Simulation summary

formula & symmetry & case & functional & remark & result \\
\hline
Sc$_3$Hf$_2$N$_4$ & C2/m & - & PBEsol & - & volume 12.7 Å³/atom \\
CsKZnSn & P2$_1$/m & - & HISS+SOC & - & theoretical largest E$_g$ near the Fermi energy 0.591 eV; theoretical highest occupied to lowest unoccupied eigenvalue gap 0.591 eV \\
Pt7Sn3 & C2/m & (100) surface, 15.2 Å film & N12 & doubtful: it includes the strain energy of another functional's geometry & E$_{surf}$ 1.06 J m-2 \\
BaMgAsF & P4/nmm & (100) surface, 6.5 Å film & HSE06 & - & theoretical E$_g$ (direct) 1.705 eV \\
Ca$_3$Ni$_2$Ga$_4$ & C2/m & - & HSE06 & - & DOS near E$_F$ (about ±0.2 eV) 0.410 states/eV per atom \\
double perovskite MgLa$_2$IrO$_6$(010) surface & - & 8.4 Å thick film & MACE-MPA-0 (machine-learned potential) & - & E$_{surf}$ 1.11 J m-2 \\
η-AuSn$_4$(010) surface & Ccce & 17.6 Å thick film & HSE06 & doubtful & DOS near E$_F$ (about ±0.2 eV) 0.434 states/eV per atom \\
Ti$_6$Ga$_2$P & P$\bar{6}$2m & Ge$_{Ga}$, site fraction 1/6 & optB86b-vdW & - & DOS near E$_F$ (about ±0.4 eV) 0.913 states/eV per atom \\
Pd$_2$Sn & P$\bar{6}$2m & - & HSE06 & - & elastic constant C$_{33}$ 158.1 GPa; elastic constant C$_{44}$ 57.90 GPa; Poisson's ratio (Voigt–Reuss–Hill average) 0.353 \\
MgI$_2$ & R$\bar{3}$m & ultrathin sheet, 2 layers thick & MS1 & - & ionization potential 6.67 eV \\
CoCu$_6$ & R$\bar{3}$ & - & HSE12s & - & magnetic moment per atom 0.29 Bohr magnetons per atom \\
W$_4$MoS$_7$Se$_3$ & Cm & - & rVV10 & - & formation energy per atom -0.78 eV/atom \\